Calculated properties

r2SCAN with HSE06 band edges gives Cr on CdTe(110) (remark: this method failed a lab check: a barrier's change between two contacts on one III–V crystal; this method failed a lab check: a barrier's change between two nitrides or other such compounds on Si or Ge) an electron injection barrier of -0.31 eV and a hole injection barrier of 1.56 eV. Experiment gives Cr on CdTe a Schottky barrier for holes of 0.99 eV (single crystal, p-type, stoichiometric surface, cleaved or hydrogen heat treated).

r2SCAN with HSE06 band edges gives AuGa₂ on a zinc telluride (110) substrate (remark: this method failed a lab check: a barrier's change between two contacts on one III–V crystal; this method failed a lab check: a barrier's change between two nitrides or other such compounds on Si or Ge) an electron injection barrier of 1.17 eV and a hole injection barrier of 0.79 eV.